Computed values

According to r²SCAN+rVV10, a C atom (in C2H8NOSi; bonded to 3 H and N; one of 2 alike) of the adsorbed product of the step O-SiH(NMe2)2* + H2O → O-SiH(NMe2)(OH)* + HNMe2 (earlier: SiH(NMe2)3 binds at O-H and loses NMe2 as HNMe2) on a-SiO2 functionalized with OH at 4.1 groups/nm² (coverage = 0.69/nm2) (remark: one small patch, and a learned potential made the glass; the surface is metastable, as it has a lower form; the product may have lower forms) has a shortest bond length C-H of 1.09 Å, a longest bond length C-H of 1.10 Å, a bond length C-N of 1.45 Å and a height above the adsorbate-free surface's top heavy atom of 1.8 Å.